Calculations on calcium ferrite-type CaAl2O4 [Pnma] (at 600 K) with r2SCAN meta-GGA yield a median mean free path of heat carriers of 6.7 nm, a median vg (heat carriers) of 4.8 km/s and a median heat-carrier lifetime of 1.4 ps.